Simulation summary

We ran r²SCAN on an In atom (with a share of the trapped electrons; neighbours O at 2.05, 2.21, 2.23, 2.26 and 2.39 Å; nearest metal In at 2.83 Å; 3.67 Å from the defect) at interstitial H (charge -1; as a hydroxyl; nearest metals Ga at 2.5 Å, In at 2.7 Å, Zn at 3.0 Å, In at 3.4 Å and In at 3.5 Å) in melt-quenched amorphous InGaZnO4 (quench rate 270 K/ps) (remark: a learned potential made the glass; it may ionize in a larger cell; metals trap two of the electrons, and in HSE06 such forms are almost never as stable as charge +1) and found that its change in atomic-sphere s occupancy Δn_s (same atom, with the defect minus without) is 0.08.